DFT results

- short-circuited thin-film capacitor of (001)-oriented P4mm BaTiO3 contacted by the RuO2 planes of two SrRuO3(001) electrodes, 17 cation planes thick, ending in BaO, cubic perovskite SrRuO3 strained to fit the film, abrupt single-domain model, with Pb in place of all the outermost cations at its top interface, polarized toward the top interface, planes counted from the interface that the polarization points away from: r²SCAN+rVV10 (remark: not checked against measurements) out-of-plane component of the cation–anion relative polar displacement for cation layer 13 0.07 Å, out-of-plane component of the cation–anion relative polar displacement for cation layer 14 0.09 Å, out-of-plane component of the cation–anion relative polar displacement for cation layer 15 0.07 Å, out-of-plane component of the cation–anion relative polar displacement for cation layer 16 0.08 Å, out-of-plane component of the cation–anion relative polar displacement for cation layer 17 0.08 Å
- tetragonal P4mm PbTiO3(001) slab between two Ir-terminated IrAl(001) contacts held at the same potential, 16 cation planes thick, ending in TiO2 below and PbO above, CsCl-type IrAl strained to fit the film, abrupt single-domain model, polarized toward the top interface, planes counted from the interface that the polarization points away from: r²SCAN+rVV10 (remark: not checked against measurements; the electrode is strained by up to 8.3%) out-of-plane component of the cation–anion relative polar displacement for cation layer 13 0.34 Å, out-of-plane component of the cation–anion relative polar displacement for cation layer 14 0.48 Å, out-of-plane component of the cation–anion relative polar displacement for cation layer 15 0.34 Å, out-of-plane component of the cation–anion relative polar displacement for cation layer 16 0.49 Å
- ferroelectric t-BaTiO3(001) (P4mm) between (001)-oriented platinum plates with no voltage across them, 13 cation planes thick, ending in TiO2, fcc Pt strained to fit the film, abrupt single-domain model, planes counted from the interface that the polarization points away from: r²SCAN+rVV10 (remark: not checked against measurements) out-of-plane component of the cation–anion relative polar displacement for cation layer 13 0.11 Å
- short-circuited thin-film capacitor of (001)-oriented P4mm PbTiO3 contacted by the SrO planes of two SrRuO3(001) electrodes, 17 cation planes thick, ending in TiO2, cubic perovskite SrRuO3 strained to fit the film, abrupt single-domain model, with Al in place of all the outermost cations at its top interface, polarized toward the top interface, planes counted from the interface that the polarization points away from: r²SCAN+rVV10 (remark: not checked against measurements) out-of-plane component of the cation–anion relative polar displacement for cation layer 13 0.29 Å, out-of-plane component of the cation–anion relative polar displacement for cation layer 14 0.37 Å, out-of-plane component of the cation–anion relative polar displacement for cation layer 15 0.29 Å, out-of-plane component of the cation–anion relative polar displacement for cation layer 16 0.33 Å, out-of-plane component of the cation–anion relative polar displacement for cation layer 17 0.04 Å
- short-circuited thin-film capacitor of (001)-oriented P4mm PbTiO3 contacted by the SrO planes of two SrIrO3(001) electrodes, 17 cation planes thick, ending in TiO2, cubic perovskite SrIrO3 strained to fit the film, abrupt single-domain model, planes counted from the interface that the polarization points away from: r²SCAN+rVV10 (remark: not checked against measurements) out-of-plane component of the cation–anion relative polar displacement for cation layer 13 0.20 Å, out-of-plane component of the cation–anion relative polar displacement for cation layer 14 0.24 Å, out-of-plane component of the cation–anion relative polar displacement for cation layer 15 0.20 Å, out-of-plane component of the cation–anion relative polar displacement for cation layer 16 0.24 Å, out-of-plane component of the cation–anion relative polar displacement for cation layer 17 0.17 Å
- metal–ferroelectric–metal stack (P4mm KNbO3 (001) film, VN (001) electrodes, short-circuited), 17 cation planes thick, ending in NbO2, rock-salt VN strained to fit the film, abrupt single-domain model, planes counted from the interface that the polarization points away from: r²SCAN+rVV10 (remark: not checked against measurements) out-of-plane component of the cation–anion relative polar displacement for cation layer 13 0.12 Å, out-of-plane component of the cation–anion relative polar displacement for cation layer 14 0.06 Å, out-of-plane component of the cation–anion relative polar displacement for cation layer 15 0.09 Å, out-of-plane component of the cation–anion relative polar displacement for cation layer 16 0.03 Å, out-of-plane component of the cation–anion relative polar displacement for cation layer 17 0.03 Å
- short-circuited thin-film capacitor of (001)-oriented P4mm PbTiO3 contacted by the SrO planes of two SrMoO3(001) electrodes, 17 cation planes thick, ending in TiO2, cubic perovskite SrMoO3 strained to fit the film, abrupt single-domain model, planes counted from the interface that the polarization points away from: r²SCAN+rVV10 (remark: not checked against measurements) out-of-plane component of the cation–anion relative polar displacement for cation layer 13 0.22 Å, out-of-plane component of the cation–anion relative polar displacement for cation layer 14 0.24 Å, out-of-plane component of the cation–anion relative polar displacement for cation layer 15 0.16 Å, out-of-plane component of the cation–anion relative polar displacement for cation layer 16 0.16 Å, out-of-plane component of the cation–anion relative polar displacement for cation layer 17 0.06 Å
- metal–ferroelectric–metal stack (P4mm KNbO3 (001) film, TiC (001) electrodes, short-circuited), 16 cation planes thick, ending in NbO2 below and KO above, rock-salt TiC strained to fit the film, abrupt single-domain model, polarized away from the top interface, planes counted from the interface that the polarization points away from: r²SCAN+rVV10 (remark: not checked against measurements; the electrode is strained by up to 8.1%) out-of-plane component of the cation–anion relative polar displacement for cation layer 13 0.02 Å, out-of-plane component of the cation–anion relative polar displacement for cation layer 14 0.03 Å, out-of-plane component of the cation–anion relative polar displacement for cation layer 15 0.01 Å, out-of-plane component of the cation–anion relative polar displacement for cation layer 16 -0.05 Å
- a shorted capacitor of tetragonal (P4mm) BaTiO3 (001) between Pd(001) electrodes, 17 cation planes thick, ending in TiO2, fcc Pd strained to fit the film, abrupt single-domain model, planes counted from the interface that the polarization points away from: r²SCAN+rVV10 (remark: not checked against measurements) out-of-plane component of the cation–anion relative polar displacement for cation layer 13 0.10 Å, out-of-plane component of the cation–anion relative polar displacement for cation layer 14 0.08 Å, out-of-plane component of the cation–anion relative polar displacement for cation layer 15 0.09 Å, out-of-plane component of the cation–anion relative polar displacement for cation layer 16 0.08 Å, out-of-plane component of the cation–anion relative polar displacement for cation layer 17 0.09 Å
- short-circuited thin-film capacitor of (001)-oriented P4mm BaTiO3 contacted by the MoO2 planes of two SrMoO3(001) electrodes, 17 cation planes thick, ending in BaO, cubic perovskite SrMoO3 strained to fit the film, abrupt single-domain model, planes counted from the interface that the polarization points away from: r²SCAN+rVV10 (remark: not checked against measurements) out-of-plane component of the cation–anion relative polar displacement for cation layer 13 0.07 Å, out-of-plane component of the cation–anion relative polar displacement for cation layer 14 0.08 Å, out-of-plane component of the cation–anion relative polar displacement for cation layer 15 0.04 Å, out-of-plane component of the cation–anion relative polar displacement for cation layer 16 0.03 Å, out-of-plane component of the cation–anion relative polar displacement for cation layer 17 -0.01 Å
- ferroelectric t-PbTiO3(001) (P4mm) between (001)-oriented platinum plates with no voltage across them, 17 cation planes thick, ending in TiO2, fcc Pt strained to fit the film, abrupt single-domain model, planes counted from the interface that the polarization points away from: r²SCAN+rVV10 (remark: not checked against measurements) out-of-plane component of the cation–anion relative polar displacement for cation layer 13 0.32 Å, out-of-plane component of the cation–anion relative polar displacement for cation layer 14 0.42 Å, out-of-plane component of the cation–anion relative polar displacement for cation layer 15 0.32 Å, out-of-plane component of the cation–anion relative polar displacement for cation layer 16 0.38 Å, out-of-plane component of the cation–anion relative polar displacement for cation layer 17 0.40 Å
- metal–ferroelectric–metal stack (P4mm BaTiO3 (001) film, TiN (001) electrodes, short-circuited), 17 cation planes thick, ending in TiO2, rock-salt TiN strained to fit the film, abrupt single-domain model, planes counted from the interface that the polarization points away from: r²SCAN+rVV10 (remark: not checked against measurements; the electrode is strained by up to 6.1%) out-of-plane component of the cation–anion relative polar displacement for cation layer 13 0.09 Å, out-of-plane component of the cation–anion relative polar displacement for cation layer 14 0.06 Å, out-of-plane component of the cation–anion relative polar displacement for cation layer 15 0.06 Å, out-of-plane component of the cation–anion relative polar displacement for cation layer 16 0.04 Å, out-of-plane component of the cation–anion relative polar displacement for cation layer 17 -0.01 Å
- ferroelectric t-PbTiO3(001) (P4mm) between (001)-oriented vanadium plates with no voltage across them, 16 cation planes thick, ending in TiO2 below and PbO above, bcc V strained to fit the film, abrupt single-domain model, polarized toward the top interface, planes counted from the interface that the polarization points away from: r²SCAN+rVV10 (remark: not checked against measurements; the electrode is strained by up to 7.9%) out-of-plane component of the cation–anion relative polar displacement for cation layer 13 0.36 Å, out-of-plane component of the cation–anion relative polar displacement for cation layer 14 0.46 Å, out-of-plane component of the cation–anion relative polar displacement for cation layer 15 0.41 Å, out-of-plane component of the cation–anion relative polar displacement for cation layer 16 0.09 Å